Calculated properties

baddeleyite-type HfO₂, N_O center, O site in a shell of 3 Hf, mean radius 2.08 Å, charge states +3 and +2 with net moments of 0 μB and 1 μB respectively, the +2 state being metastable by HISS (remark: one charge is never the lowest (negative U); a lower electronic state was found; the host also self-traps holes; such values missed their lab check) => vertical optical transition energy for hole ionization at q = +3 6.25 eV